Task: estimate the LDA+SOC result for a nanosheet of rhombohedral Ge₂SeTe (R3m, No. 160) (2-layer) (remark: doubtful).
Answer: work function 3.78 eV

Task: estimate the HISS result for the (100) surface of TiIn3 (I4/mmm) (6.2 Å film).
Answer: work function 4.26 eV

Q: What does MVS give for the (100) monoclinic Hf₂Nb₃C₂N₃ surface (C2/m, No. 12) (9.2-Å-thick slab)?
A: The work function is 4.56 eV.

Q: What does LDA give for the (010) monoclinic CoAl₂Si₂ surface (C2/m, No. 12) (3.7-Å-thick slab)?
A: The work function is 4.76 eV.

Task: estimate the r2SCAN+D3(BJ) result for the (0001) surface of Sr3IrN3 (P63/m) (10.5 Å film).
Answer: work function 2.80 eV

Q: What does r2SCAN give for the (100) tetragonal YFe₄As₂ surface (P4₂/mnm, No. 136) (10.7-Å-thick slab) (remark: doubtful)?
A: The work function is 4.50 eV.

Task: estimate the LDA result for a (100) film of SrZn2As2 (about 8 Å thick (on the ordered crystal's own axes), with Sb for the outermost As).
Answer: work function 3.66 eV

Q: What does vdW-DF-C09 give for the (10-11) rhombohedral Au₇Ag₆ surface (R-3m, No. 166) (9.3-Å-thick slab)?
A: The work function is 4.57 eV.

Q: What does r2SCAN+rVV10 give for the (11-20) rhombohedral CaYSeS surface (R3m, No. 160) (4.0-Å-thick slab)?
A: The work function is 2.54 eV.

Q: What does optB86b-vdW give for the (111) L12 Fe₃Ni surface (8.0-Å-thick slab)?
A: The work function is 5.16 eV.

Task: estimate the r2SCAN result for the (110) tetragonal V₄Cr₅ surface (I4/mmm, No. 139) (6.1-Å-thick slab).
Answer: work function 4.92 eV

Q: What does PBEsol give for the V_S⁰ defect (site 3 of 5) in a sheet of Hf₂TiS₅Se (27-atom host supercell) (remark: doubtful)?
A: The work function is 5.13 eV.

Task: estimate the r2SCAN result for the (100) tetragonal YZrBi surface (I4/mmm, No. 139) (6.4-Å-thick slab).
Answer: work function 3.46 eV

Q: What does HSE06 give for the (100) orthorhombic Co₃B surface (Pnma, No. 62) (7.6-Å-thick slab)?
A: The work function is 4.13 eV.

Q: What does r2SCAN give for a (100) surface slab of Au₃Sn₄ (film thickness ~8 Å, plane indexed on the ordered lattice)?
A: The work function is 4.40 eV.

Q: What does HSE06 give for a (100) surface slab of CaFe₂SiP (approx. thickness 8 Å, Y instead of the outermost Ca) (remark: doubtful: the cells may differ in a second way, such as a distortion that only some of them made, so their differences needn't come from the stated change)?
A: The work function is 4.00 eV.

Task: estimate the PBEsol result for a (001) surface slab of FeCoNi (around 11 Å in thickness, indices relative to the ordered structure's axes, outermost Fe exchanged for Al).
Answer: work function 4.32 eV

Task: estimate the HSE06 result for the (001) surface of RuAsSe (P21/c) (8.5 Å film) (remark: doubtful: a missing or small moment may come from starting with too little spin, or none).
Answer: work function 4.93 eV

Q: What does HSE06 give for the (11-20) rhombohedral Mg₂LaZn₂Sn₂ surface (R-3m, No. 166) (11.7-Å-thick slab)?
A: The work function is 3.74 eV.

Task: estimate the LDA result for the (11-20) trigonal SrCaAu₂Zn₂ surface (P-3m1, No. 164) (6.8-Å-thick slab).
Answer: work function 2.75 eV

Task: estimate the r2SCAN result for the (10-10) hexagonal Ti₃Ir₂NiGa₃ surface (P-62m, No. 189) (12.3-Å-thick slab).
Answer: work function 4.32 eV

Task: estimate the HSE06 result for the (100) tetragonal SmNi₂B₂C surface (I4/mmm, No. 139) (5.4-Å-thick slab).
Answer: work function 3.61 eV

Task: estimate the HSE12s result for the (110) L21 ZrCo₂Al surface (8.5-Å-thick slab) (remark: doubtful).
Answer: work function 3.90 eV

Task: estimate the PBEsol result for a (010) film of Sc2ZrNiAu2Al3 (about 12 Å thick ({10-10} on the underlying hexagonal axes), with Hg for the outermost Au).
Answer: work function 3.84 eV

Q: What does HSE06 give for the (10-10) rhombohedral ScHfP₂ surface (R-3m, No. 166) (5.3-Å-thick slab)?
A: The work function is 4.25 eV.

Task: estimate the r2SCAN result for the (001) tetragonal Mg₄In₄Sn surface (I4/mmm, No. 139) (8.8-Å-thick slab).
Answer: work function 3.94 eV

Q: What does HSE06 give for the (110) tetragonal MgCo₅Ga₄ surface (P4/mmm, No. 123) (8.1-Å-thick slab) (remark: doubtful)?
A: The work function is 4.37 eV.

Q: What does r2SCAN+SOC give for the (101) tetragonal Pd₃Al surface (I4/mcm, No. 140) (4.4-Å-thick slab)?
A: The work function is 4.95 eV.

Task: estimate the HSE06 result for the (10-10) hexagonal Sc₃Ga₄Ge₂ surface (P-62m, No. 189) (17.8-Å-thick slab).
Answer: work function 3.55 eV

Q: What does HSE06 give for the (001) monoclinic IrN₂ surface (P2₁/c, No. 14) (9.3-Å-thick slab) (remark: doubtful: the k-mesh, or the interpolation on it, may be too coarse)?
A: The work function is 5.60 eV.

Task: estimate the r2SCAN result for the (001) orthorhombic RhNi₃ surface (Pmmn, No. 59) (8.8-Å-thick slab).
Answer: work function 4.79 eV

Q: What does PBEsol give for the (110) surface of Mg2Y3Au2AgIn (Amm2) (3.8 Å film)?
A: The work function is 3.33 eV.